| formula | symmetry | case | method | remark | result |
|---|---|---|---|---|---|
| MnFe2Pt4Ni5 | Pmmm | uniaxially strained by +1% along [100] | SevenNet-l3i5 (machine-learned potential) | - | energy relative to the unstrained structure 0.568 meV/atom; axial stress under uniaxial loading (tensile positive) 1.424 GPa |
| Fe5Co2PdNi2 | P4/mmm | uniaxially strained by -0.75% along [001] | DFT-PBE | doubtful | energy relative to the unstrained structure 0.174 meV/atom |